Computed values

| formula | space group | system | method | remark | formation enthalpy [eV] |
|---|---|---|---|---|---|
| Mg2Hg2ZnTe5 | Cm | neutral Mg self-interstitial, 30 atoms per supercell, pure elements as reference | DFT-PBEsol | - | -0.4 |
| Zr3S2Se4 | P-3m1 | neutral Se antisite on the Zr site (next to 6 Se), 36 atoms per supercell, pure elements as reference | PBE+D3(BJ) | - | 4.9 |
| beta-AgMgSb | P4/nmm | neutral Ag-on-Sb antisite, 24-atom cell, from the pure elements | WC | doubtful: it includes the strain energy of another functional's geometry | 0.8 |
| MoW2S6 | - | neutral S antisite on the Mo site in a sheet, 36 atoms per supercell, pure elements as reference | MACE-MPA-0 (machine-learned potential) | - | 5.0 |
| K2NaAlF6 | Fm-3m | neutral F vacancy, 40 atoms per supercell, pure elements as reference | DFT (LDA) | doubtful: it includes the strain energy of another functional's geometry | 7.1 |
| In3Ga2Al3N8 | P3m1 | neutral Al antisite on the Ga site (site 2 of 2), 48 atoms per supercell, pure elements as reference | DFT (LDA) | doubtful: it includes the strain energy of another functional's geometry | -1.8 |
| In3GaTeSe3 | P3m1 | neutral Se self-interstitial, 32 atoms per supercell, pure elements as reference | DFT (LDA) | doubtful: it includes the strain energy of another functional's geometry | 1.2 |
| BeHgZn2Te4 | Pm | neutral Te interstitial, 32-atom cell, from the pure elements | PET-OMat-S (machine-learned potential) | - | 1.3 |
| In3P2Sb | I-4m2 | neutral P vacancy, 30-atom cell, from the pure elements | PBE+D3 | doubtful: it includes the strain energy of another functional's geometry | 2.0 |
| NiAl | R-3m | neutral H interstitial, under +1.6% of biaxial strain in the (0001) plane ({111} on the underlying cubic axes), 32-atom cell, Al-rich | DFT (LDA) | doubtful: it includes the strain energy of another functional's geometry | -0.2 |
| GdInN2 | R-3m | neutral In vacancy, 28 atoms per supercell, pure elements as reference | SevenNet-l3i5 (machine-learned potential) | - | 2.9 |
| MoSTe | - | neutral Te antisite on the S site in a sheet, 36 atoms per supercell, pure elements as reference | MACE-MPA-0 (machine-learned potential) | - | 0.7 |
| Cu2GaAlSe4 | I-4 | neutral Cu vacancy (site 2 of 2), 40 atoms per supercell, pure elements as reference | DFT-PBEsol | - | 0.4 |
| Li4MoFe3P4 | Amm2 | neutral Li vacancy (next to 4 Fe and 5 P), 24 atoms per supercell, pure elements as reference | SevenNet-l3i5 (machine-learned potential) | - | 1.5 |
| LiBSiO4 | I-4 | neutral B antisite on the Si site, 35 atoms per supercell, pure elements as reference | PW91 | doubtful: it includes the strain energy of another functional's geometry | 3.4 |
| AlB2-type HfB2 | P6/mmm | neutral Hf vacancy, 24-atom cell, B-rich growth conditions | SCAN | doubtful: it includes the strain energy of another functional's geometry | 2.4 |
| KLiHfN2 | Pmm2 | neutral Hf vacancy, 30 atoms per supercell, pure elements as reference | DFT-PBE | - | 10.1 |
| PdTe2 | Pa-3 | neutral Pd vacancy, 24-atom cell, Te-rich growth conditions | PET-OMat-S (machine-learned potential) | - | 0.1 |
| Tl3AsSe2S | Cm | neutral Se vacancy, 28-atom cell, from the pure elements | DFT-PBEsol | doubtful: it includes the strain energy of another functional's geometry | 1.5 |
| LiRuZn2 | Fm-3m | neutral Zn vacancy, 32-atom cell, from the pure elements | DFT (r2SCAN) | - | 2.2 |
| In2AlP2As | P3m1 | neutral Al antisite on the P site (next to 1 Al and 3 In), 24 atoms per supercell, pure elements as reference | PET-OMat-S (machine-learned potential) | - | 2.7 |
| WMo3N4 | P-3m1 | neutral W antisite on the Mo site (site 1 of 2), 32 atoms per supercell, pure elements as reference | DFT (LDA) | - | 0.2 |
| Ga6PSb5 | P1 | neutral Sb vacancy (site 3 of 5), 24 atoms per supercell, pure elements as reference | PET-MAD-S 1.6 (machine-learned potential) | - | 3.0 |
| CoNi2Si6 | P-3m1 | neutral Si antisite on the Co site, 36 atoms per supercell, pure elements as reference | PET-OMat-S (machine-learned potential) | - | 3.9 |
| L12 TiZn3 | Pm-3m | neutral Ti vacancy, 32-atom cell, Ti-rich | PET-OMAD-S (machine-learned potential) | - | 2.0 |
| TaMoSe4 | P-6m2 | neutral Se vacancy (next to 3 Ta), 24 atoms per supercell, pure elements as reference | r2SCAN+rVV10 | - | 3.0 |
| NbWS2Se2 | P-6m2 | neutral O interstitial, 24-atom cell, from the pure elements | DFT (LDA) | doubtful: it includes the strain energy of another functional's geometry | -1.1 |
| β-Si3N4 | - | neutral N vacancy (site 1 of 2), 28-atom cell, Si-rich growth conditions | WC | doubtful: it includes the strain energy of another functional's geometry | 3.4 |
| rock-salt PbSe | - | neutral Se vacancy, 32-atom cell, Se-rich growth conditions | DFT (LDA) | doubtful: it includes the strain energy of another functional's geometry | 2.6 |
| CdZnSe2 | R3m | neutral Cd self-interstitial, 28 atoms per supercell, pure elements as reference | DFT-PBE | - | 2.0 |
| CdCl2 | - | neutral Cl vacancy in a sheet, biaxially strained in plane by +0.8%, supercell of 36 atoms, chlorine-rich | DFT-PBEsol | - | 3.4 |
| Ge2SiC | P3m1 | neutral Si antisite on the Ge site (next to 3 C and 1 Si), 36 atoms per supercell, pure elements as reference | DFT (LDA) | doubtful: it includes the strain energy of another functional's geometry | -0.3 |